PBEsol gives Tl2YBiS4 in Imma a density of states within about 0.4 eV of the Fermi energy of 0.272 states/eV per atom and a total energy minus that of the P2/m configuration in which 46% of pairs are unlike of 116.5 meV/atom.
r2SCAN predicts that AuCu3-type PuAl3 ((001) plane strained biaxially by +1.5%) has a density of states within about 0.4 eV of the Fermi energy of 0.942 states/eV per atom, a largest local spin magnetic moment μ_spin of 5.152 μ_B, an E_strained − E_unstrained of 1.134 meV/atom and an average in-plane stress (σxx + σyy)/2 (tensile > 0) of 2.031 GPa.
r2SCAN predicts that Sr2CaMgCu4As4 in C2/m (with the lattice vectors of Sr2CaMgCu4P4) has a density of states within about 0.4 eV of the Fermi energy of 0.119 states/eV per atom.
SOGGA gives Fe5Co6Ga in Cmmm a density of states within about 0.4 eV of the Fermi energy of 0.769 states/eV per atom, an electron spin polarization in an energy window around EF of -58.15 % and a largest local spin magnetic moment μ_spin of 2.742 μ_B.
PBEsol gives HfZr5Se6 in P-62m a density of states within about 0.4 eV of the Fermi energy of 0.447 states/eV per atom, a shear modulus (VRH average) of 39.83 GPa, a polycrystalline Young's modulus (Hill) of 106.5 GPa, a C11 of 140.7 GPa, a C12 of 100.7 GPa and a C13 of 75.42 GPa.
r2SCAN predicts that Hf6Co4Cu5Au in Amm2 (at a pressure of 16 GPa) has a density of states within about 0.4 eV of the Fermi energy of 0.660 states/eV per atom.
OFR2 gives Al3In3P2N3Sb in Pmm2 a density of states within about 0.4 eV of the Fermi energy of 0.240 states/eV per atom.
AM05 predicts that Fe12NiPd3 in Pm-3m (with the lattice vectors of Fe12Co3Ni) has a density of states within about 0.4 eV of the Fermi energy of 1.081 states/eV per atom, an electron spin polarization in an energy window around EF of -54.82 % and a largest local spin magnetic moment μ_spin of 2.706 μ_B.
vdW-DF predicts that Hf4ZrS9Te in P3m1 has a density of states within about 0.4 eV of the Fermi energy of 0.168 states/eV per atom.
r2SCAN predicts that Ni7Zn3 in C2/m (ferromagnetic (010) sheets with alternating magnetization) (remark: doubtful: a label or description may not fit the structure that was computed) has a density of states within about 0.4 eV of the Fermi energy of 0.861 states/eV per atom, a largest local spin magnetic moment μ_spin of 0.433 μ_B and an energy with respect to the ferromagnetically initialized state of 9.51 meV per Ni atom.
HISS predicts that Ta6W5Nb in Immm has a density of states within about 0.4 eV of the Fermi energy of 0.715 states/eV per atom.
BEEF-vdW predicts that VNb2Mn3 in I4/mmm has a density of states within about 0.4 eV of the Fermi energy of 0.555 states/eV per atom.